PdNiGe2 (space group P4mm), with the lattice vectors of PdNiSi2 by r2SCAN => electronic DOS in a window of about ±0.2 eV centered on the Fermi energy 0.264 states/eV per atom, average vF 7.046 10⁵ m/s
Ba2UNiO6 (space group Fm-3m) by r2SCAN => magnetic moment per atom 0.20 Bohr magnetons per atom